Simulation summary

Task: estimate the r2SCAN result for the Ce-Cu-Zn compound Ce₂Cu₅Zn₂ (R-3m, no. 166).
Answer: avg. Bader charge (Ce) 1.25 e, avg. Bader charge (Cu) -0.40 e and avg. Bader charge (Zn) -0.26 e

Q: What does r2SCAN+rVV10 give for Cs3Cu2I5 (Pnma)?
A: The avg. Bader charge (Cs) is 0.82 e, the avg. Bader charge (Cu) is 0.32 e and the avg. Bader charge (I) is -0.62 e.

Task: estimate the r2SCAN result for ordered ScHf₀.₅Zr₀.₅N₂ (P2/m, no. 10).
Answer: avg. Bader charge (Sc) 1.79 e, avg. Bader charge (Hf) 2.17 e, avg. Bader charge (Zr) 2.07 e and avg. Bader charge (N) -1.95 e

Q: What does r2SCAN give for LaMg3In2 (Immm)?
A: The avg. Bader charge (La) is 1.21 e, the avg. Bader charge (Mg) is 1.29 e and the avg. Bader charge (In) is -2.49 e.

Q: What does r2SCAN give for RhTeS (P2₁/c, no. 14)?
A: The avg. Bader charge (Rh) is 0.16 e, the avg. Bader charge (Te) is 0.29 e and the avg. Bader charge (S) is -0.46 e.

Task: estimate the r2SCAN+U result for the yttrium nickel gold oxide YNi₄Au₃O₁₂ (Im-3, no. 204).
Answer: avg. Bader charge (Y) 2.29 e, avg. Bader charge (Ni) 1.46 e, avg. Bader charge (Au) 1.27 e and avg. Bader charge (O) -0.99 e

Q: What does r2SCAN give for the Hf-Co-Ga compound Hf₂Co₃Ga₄ (Fmmm, no. 69)?
A: The avg. Bader charge (Hf) is 1.48 e, the avg. Bader charge (Co) is -0.61 e and the avg. Bader charge (Ga) is -0.28 e.

Q: What does r2SCAN+rVV10 give for Cs2AgSnCl6 (I4/mmm)?
A: The avg. Bader charge (Cs) is 0.88 e, the avg. Bader charge (Ag) is 0.67 e, the avg. Bader charge (Sn) is 1.62 e and the avg. Bader charge (Cl) is -0.68 e.